Calculated properties

GaAl3AsP2Sb in No. 8 by optPBE-vdW => hole effective mass (harmonic mean over directions) 0.217 m0, max. Γ phonon freq. (computed cell) 387.6 cm^-1, formation energy referenced to the R3m phases of GaAl3P3Sb and GaAl3As3Sb 3.362 meV/atom
zirconium titanium platinum silicide ZrTiPt2Si2 in No. 115, biaxially strained by -1.6% in the (100) plane by HSE06 => theoretical Eg (direct) 1.692 eV
strontium niobium tin oxide Sr3NbSn2O9 in No. 164 by vdW-DF-cx => density of states within about 0.4 eV of the Fermi energy 0.435 states/eV per atom
lithium titanium nitride Li2TiN2 in No. 164, under uniaxial strain of +2.4% in the [1-100] direction by r²SCAN+D3(BJ)-ATM => energy relative to the unstrained structure 5.502 meV/atom, uniaxial stress σ (positive in tension) 8.357 GPa
GeSi7C2 in No. 160, P = 4 GPa by HSE12s => theoretical E_gap 0.0 eV
zirconium telluride ZrTe4 in No. 124, at the lattice parameters of TiTe4 by HSE06 => density of states within about 0.2 eV of the Fermi energy 0.179 states/eV per atom
SrMgAu2Zn2 intermetallic in No. 164 by PBEsol (remark: without LO-TO splitting) => highest-frequency Γ mode without LO–TO splitting 222 cm^-1
zinc cadmium aluminum selenide Zn2CdAl2Se6 in No. 1 by DD-RSH-CAM => theoretical E_gap 3.1 eV
lutetium gallium telluride Lu2GaTe in No. 166 by PET-MAD-S 1.6 (machine-learned potential) => atomic volume 26 Å³ per atom
Hg3Zn5S5Se3 in No. 156, biaxially strained by +1.2% in the (0001) plane by r²SCAN => minimum optical phonon frequency ω_min at the Γ point (imaginary modes negative) 11.95 cm^-1
NaBeAs in P-6m2 by MACE-MPA-0 (machine-learned potential) => shear modulus (VRH average) 31.14 GPa, VRH-averaged elastic modulus E 76.17 GPa, elastic modulus C11 136.7 GPa, elastic modulus C12 31.62 GPa, elastic modulus C13 8.65 GPa, elastic modulus C33 70.50 GPa
CdBeSSe in P3m1 by HSE06 => theoretical E_gap 1.8 eV
MgCdTe2 in P-4m2, +2.4% biaxial strain in the (001) plane by PBEsol => theoretical E_gap 1.3 eV
Zr2ZnAl intermetallic in No. 123 by PBEsol (remark: without LO-TO splitting) => highest-frequency Γ mode without LO–TO splitting 293 cm^-1
SrZn2P2 in I4/mmm by SOGGA11 => hole effective mass (harmonic mean over directions) 0.298 m0, shear modulus (VRH average) 13.27 GPa, VRH-averaged elastic modulus E 36.70 GPa, elastic modulus C11 124.4 GPa, elastic modulus C12 14.54 GPa
Sr2ZnBi2 intermetallic in No. 36 by r²SCAN => atomic volume 34 Å³ per atom
alpha-VIr in Cmmm by HSE12s (remark: without LO-TO splitting) => highest-frequency Γ mode without LO–TO splitting 409 cm^-1
YScInN3 in Imm2 by r²SCAN => average electron effective mass 0.42 m0
Ni3Al2Sn intermetallic in No. 164 by r²SCAN => atomic volume 13 Å³ per atom
scandium strontium tin oxide Sc2SrSnO6 in No. 146 by rigid-ion Morse (force field) => shear modulus (VRH average) 71.83 GPa, VRH-averaged elastic modulus E 186.5 GPa, elastic modulus C11 267.4 GPa, elastic modulus C12 121.9 GPa, elastic modulus C13 98.93 GPa, elastic modulus C33 222.0 GPa
Al2BiAsTe4 in P2/m by PET-OMAD-S (machine-learned potential) (remark: without LO-TO splitting) => highest-frequency Γ mode without LO–TO splitting 236 cm^-1
R-niobium pentoxide, under uniaxial strain of -2% in the [010] direction by DD-r²SCANH => theoretical E_gap 4.6 eV [measured: Nb2O5 (phase not stated): band gap 3.4 eV (n-type)]
BaLa2O2 in I4/mmm by r²SCAN => volumetric mass density 4.256 g cm⁻³, mean nearest-neighbor separation 2.748 Å, a-axis lattice constant 4.191 Å, c 19.86 Å, avg. NN distance at the La site (4 neighbors) 2.387 Å
BeAg2TiS4 in I-42m by PET-OMat-S (machine-learned potential) => atomic volume 20 Å³ per atom